Computed values

| crystal | symmetry | theory | result |
|---|---|---|---|
| inverse spinel nickel indium sulfide | Imma | r2SCAN | calculated logarithmic volume derivative of the minimum direct bandgap -4.67 eV; logarithmic volume derivative of the magnetic moment 0.16; K 81.6 GPa |
| W2MoS6 | P-6m2 | r2SCAN+rVV10 | calculated logarithmic volume derivative of the minimum direct bandgap -1.00 eV; K 36.4 GPa |